{"formula": "cubic tungsten (W)", "sg": "Im-3m, #229", "case": "Ti on W's site at the 1/2⟨111⟩ edge dislocation, 1/2⟨111⟩(110) slip system, dislocation line along ⟨112⟩, one defect every 7.7 Å along the dislocation", "xc": "PBEsol", "remark": "the same calculation in r2SCAN missed its lab check", "dislocation binding energy Eb (Eb > 0 means attraction) [eV]": 0.21}
{"formula": "GaP", "sg": "F-43m", "case": "interstitial O at the P core of the Lomer edge dislocation, Burgers vector 1/2⟨110⟩, line along ⟨110⟩, glide plane (001), core structure: 5/7 ring, one defect per 15.4 Å of line", "xc": "r2SCAN", "remark": "this method missed its lab check in Si; the crystal between the cell's cores is strongly sheared", "Eb to the dislocation (q = 0, Eb > 0 attractive) [eV]": 1.35, "Eb to the dislocation (q = -2, Eb > 0 attractive) [eV]": 2.95}